hybrid DFT (HSE06) gives the (110) facet of La₅As₄Bi [I4/mmm, No. 139] (6.2 Å thick film) a calculated Eg (direct) of 0.316 eV.
DFT (PBEsol) gives Ca2HfBiO6 [C2/m] an atomic volume of 13.7 Å3/atom.
hybrid DFT (HSE06) gives Mg substituting for Sc in ScIn2GaN4 [Cm] (1 in 4) a ΔE_sub of 3.87 eV.
DFT (r2SCAN) predicts that BaSeP₂O₈ [C2/m, No. 12] has a lattice parameter a of 8.050 Å, a lattice parameter b of 5.252 Å, a lattice parameter c of 7.892 Å, a density of 4.063 g/cm³, a mean nearest-neighbour (NN) spacing of 1.673 Å and a β angle of the conventional unit cell of 95.59 °.
r2SCAN+rVV10 gives Bi substituting for Se (next to 1 Cu and 2 Sc) in CuScBaSe₃ [P2₁/m, No. 11] (1 out of 12) a calculated width of the largest electronic gap close to EF of 0.588 eV and a calculated ε(lowest unoccupied) − ε(highest occupied) of 0.000 eV.
hybrid DFT (HSE06) predicts that N substituting for C (site 1 of 3) in Ge₂Si₃C₃ [Pm, No. 6] (1 out of 12) has an electronic DOS in a window of about ±0.4 eV centered on the Fermi energy of 0.142 states/eV per atom.
hybrid DFT (HSE06) predicts that a neutral Ba interstitial in Bi₄Ba₃Li₄ [C2/m, No. 12] (supercell size: 33 atoms, reference: pure elements) (remark: doubtful: it includes the strain energy of another functional's geometry) has a formation energy of 0.71 eV.
DFT (PBEsol) gives ZnCdSn6Te8 [I4/mmm] an E_form of -0.25 eV atom⁻¹.
HSE12 gives a neutral As vacancy (site 4 of 4) in Al5As4Sb [Cm] (50-atom cell) a calculated width of the largest electronic gap close to EF of 0.883 eV, a calculated ε(lowest unoccupied) − ε(highest occupied) of 0.883 eV, a total spin moment per cell of 1 μ_B and a highest spin moment of any atom of 0.094 μ_B.
HSEsol gives the (001) surface of IrGe4 [Ccce] (5.7 Å film) a calculated band-gap energy of 0.00 eV.
PET-OMAD-S (machine-learned potential) predicts that LaNa₂SbTeS₃ [Pm, No. 6] has an atomic volume of 25.7 Å3/atom.
optB88-vdW predicts that γ-titanium aluminide has an electronic DOS in a window of about ±0.4 eV centered on the Fermi energy of 0.892 states/eV per atom.